DFT results

With SevenNet-0 (machine-learned potential), we obtain for cadmium incorporated on the copper sublattice (next to 4 Au, 4 Cu and 4 Zn) in Au-Cu-Zn compound Au2Cu3Zn3 (Pmmm) (1 in 12) a ΔE_sub of 0.15 eV.
Calculations on lead incorporated on the gallium sublattice in La-Zr-Ni-Ga compound LaZrNi4Ga2 (P-6m2) (1 in 8) with PET-OMAD-S (machine-learned potential) yield a ΔE_sub of 1.09 eV.
With rVV10, we obtain for bromine incorporated on the tellurium sublattice (site 1 of 7) in TiMo3STe7 (Pm) (1 in 14) a ΔE_sub of -0.25 eV.
Calculations on Cs3PSe2S (Cm) with HSE06 yield a computed electronic band gap of 3.03 eV.